compound	space group	system	method	remark	result
Ga₃Al₂P₂Sb₃	#119	[110]–[001] shear strain: +3%	B1WC	-	computed band gap 0.95 eV
YNiAl₄Si₂	#166	-	LDA	doubtful: it includes the strain energy of another functional's geometry	formation enthalpy -0.48 eV/atom
Nb₇Ni₆ mu phase	-	ε_[11̄00] = -2%, uniaxial	PBEsol	-	N(E) within ~0.4 eV of E_F 0.995 states/eV per atom; strain energy per atom 5.003 meV atom⁻¹; σ_uniaxial (tensile > 0) -5.488 GPa
Mg2TiSiN4	Pmc21	-	PBEsol	-	formation enthalpy -1.31 eV/atom